Calculated properties

| crystal | system | method | remark | intrinsic activation energy (adsorbed state to transition state) [eV] | saddle-point energy relative to the reactant asymptote [eV] | E(TS) − E(adsorbed products) [eV] | overall energy barrier including desorption (largest rise from any state to a subsequent one) [eV] |
|---|---|---|---|---|---|---|---|
| α-cristobalite SiO2(101) with a single-silanol density of 4.9 nm⁻² | reaction O-ZrI3* + NH3 → O-ZrI2(NH2)* + HI (co-reactant's ligand exchange; following O-H* + ZrI4 → O-ZrI3* + HI; the grafted Zr is bonded to one O and one OH of the surface), 1.63 nm² cell | HSE06-D3(BJ)//r2SCAN+rVV10 | r2SCAN+rVV10 missed its lab check on barriers | 1.88 | 0.74 | 0.36 | 2.16 |